Calculated properties

Ir2 Ru1 U1 (P4/mmm) by r2SCAN -> magnetic moment 0.00 μ_B/atom
Co3Ga (Pm-3m) by r2SCAN (remark: the magnetic order is undecided) -> maximum local magnetic moment 1.79 μB, μ$_{0M}$ 1.25 T, absolute DOS spin polarization at E$_F$ 67 %, energy change from FM to the most stable non-FM ordering 0.0 meV per magnetic atom
Br2 F4 Li1 Os1 (I4/m) by r2SCAN -> magnetic moment 0.00 μ_B/atom
C2 Cs1 Fe1 O6 (P$\bar{3}$) by r2SCAN -> maximum local magnetic moment 3.95 μB, μ$_{0M}$ 0.00 T, energy change from FM to the most stable non-FM ordering -27.3 meV per magnetic atom
Cs1 Cu1 Hf1 S3 (Cmcm) by r2SCAN+rVV10 -> ρ 5.61 g cm⁻³, E$_{compound}$ − E$_{competing}$ phases -103 meV atom⁻¹, E$_{coh}$ 4.98 eV per atom
F6 Na1 Ni2 (P6$_3$/mcm) by r2SCAN+rVV10 -> E$_f$ -2.32 eV per atom
Co4 O5 Zn1 (I$\bar{4}$) by PBE+U -> E$_f$ -1.33 eV per atom
Ba1 Ca1 La1 O6 Ru1 (P2$_1$) by r2SCAN -> volume 15.4 Å3/atom